Calculated properties

| crystal | space group | case | functional | remark | result | measured |
|---|---|---|---|---|---|---|
| orthorhombic Fe2 Mg1 O3 | Immm | - | r²SCAN | - | density of states within about 0.4 eV of the Fermi level 0.343 states/eV per atom; spin polarisation near the Fermi level -99.99 %; largest spin moment on one atom 3.587 μB | - |
| monoclinic Co3 Cu2 Ni1 Pt6 | C2/m | - | HSE | - | density of states within about 0.4 eV of the Fermi level 0.358 states/eV per atom; spin polarisation near the Fermi level -21.90 %; largest spin moment on one atom 2.339 μB; energy of mixing from CoPt2Cu and CoPt2Ni in the R-3m structure 18.45 meV/atom | - |
| tetragonal Ag2 Ba1 Ca3 | P4mm | - | r²SCAN | - | density of states within about 0.4 eV of the Fermi level 0.838 states/eV per atom; highest zone-centre vibration of the computed cell 176.2 cm⁻¹ | - |
| hexagonal TaN (tantalum mononitride) | P63/mmc | - | GGA-PBEsol | - | density of states within about 0.4 eV of the Fermi level 0.180 states/eV per atom; highest zone-centre vibration of the computed cell 673.8 cm⁻¹ | - |
| LuPtP | Amm2 | - | optB88-vdW | - | density of states within about 0.4 eV of the Fermi level 0.366 states/eV per atom | - |
| tetragonal Mo2 Ni1 Pt1 Ti8 | I4/mmm | - | OFR2 | - | density of states within about 0.4 eV of the Fermi level 1.323 states/eV per atom | - |
| orthorhombic Ag1 Li3 Pd4 Zr4 | Imm2 | - | HSE | - | density of states within about 0.4 eV of the Fermi level 0.394 states/eV per atom | - |
| orthorhombic Cu1 Ni1 Pt1 Ru1 | Pmmm | - | r²SCAN | - | density of states within about 0.4 eV of the Fermi level 1.424 states/eV per atom; highest zone-centre vibration of the computed cell 278.2 cm⁻¹ | - |
| orthorhombic Ba1 Mn2 Sb2 Sn2 Sr1 | Amm2 | - | GGA-PBEsol | - | density of states within about 0.4 eV of the Fermi level 0.583 states/eV per atom; spin polarisation near the Fermi level -15.79 %; shear modulus (Hill average) 20.76 GPa; Young's modulus (Hill average) 54.87 GPa; highest zone-centre vibration of the computed cell 233.3 cm⁻¹; largest spin moment on one atom 2.968 μB | - |
| AlB2-type manganese diboride | - | +1.5% uniaxial strain along [1-100] | MS2 | - | density of states within about 0.4 eV of the Fermi level 0.177 states/eV per atom; largest spin moment on one atom 2.824 μB | unstrained MnB2 (P6/mmm): ordered moment 2.6 μB (for Mn, 77 K) |
| tetragonal Al2 Fe1 Rh3 | P4/mmm | - | GGA-PBEsol | - | density of states within about 0.4 eV of the Fermi level 0.518 states/eV per atom; spin polarisation near the Fermi level -52.09 %; largest spin moment on one atom 3.190 μB | - |
| tetragonal K1 Se8 | I-4m2 | - | DFT-LDA | - | density of states within about 0.4 eV of the Fermi level 0.395 states/eV per atom; highest zone-centre vibration of the computed cell 288.5 cm⁻¹ | - |
| hexagonal Au1 Ga1 Zr1 | P-6m2 | - | r2SCAN+SOC | - | density of states within about 0.4 eV of the Fermi level 0.298 states/eV per atom | - |
| B19 nickel titanium | Pmma | - | HSE | - | density of states within about 0.4 eV of the Fermi level 0.505 states/eV per atom | - |
| monoclinic Ag1 Ni3 | C2/m | - | HSE | doubtful: the cell isn't fully relaxed | density of states within about 0.4 eV of the Fermi level 0.200 states/eV per atom; spin polarisation near the Fermi level 8.17 %; largest spin moment on one atom 1.170 μB | - |
| In6Sb2SeS3 | Amm2 | - | r²SCAN | - | density of states within about 0.4 eV of the Fermi level 0.294 states/eV per atom; highest zone-centre vibration of the computed cell 237.0 cm⁻¹ | - |
| orthorhombic Co1 Ge2 Mn1 Sc1 | F222 | - | r²SCAN | - | density of states within about 0.4 eV of the Fermi level 0.579 states/eV per atom; spin polarisation near the Fermi level 10.46 %; highest zone-centre vibration of the computed cell 316.1 cm⁻¹; largest spin moment on one atom 3.255 μB | - |
| orthorhombic C1 Ge3 | Imm2 | - | r²SCAN | - | density of states within about 0.4 eV of the Fermi level 0.086 states/eV per atom; shear modulus (Hill average) 78.01 GPa; Young's modulus (Hill average) 187.6 GPa; highest zone-centre vibration of the computed cell 654.6 cm⁻¹; energy of mixing from Ge and C in the P63/mmc structure 398.0 meV/atom; Poisson's ratio (Hill average) 0.202 | - |
| monoclinic Cl3 F3 O2 W2 | Pm | - | HSE | - | density of states within about 0.4 eV of the Fermi level 0.510 states/eV per atom | - |
| tetragonal C3 Ti2 V1 | P4/mmm | - | OFR2 | - | density of states within about 0.4 eV of the Fermi level 0.348 states/eV per atom | - |
| Ga5Al3N7Sb | P3m1 | - | LAK | - | density of states within about 0.4 eV of the Fermi level 0.067 states/eV per atom | - |
| MgCdInBi | Pmmm | - | r²SCAN | - | density of states within about 0.4 eV of the Fermi level 0.368 states/eV per atom; highest zone-centre vibration of the computed cell 178.7 cm⁻¹ | - |
| AuIn4 | Ccce | - | HSE | - | density of states within about 0.4 eV of the Fermi level 0.352 states/eV per atom | - |
| tetragonal Co1 Ti4 V1 | P4/mmm | - | GGA-PBEsol | - | density of states within about 0.4 eV of the Fermi level 1.580 states/eV per atom; highest zone-centre vibration of the computed cell 284.7 cm⁻¹ | - |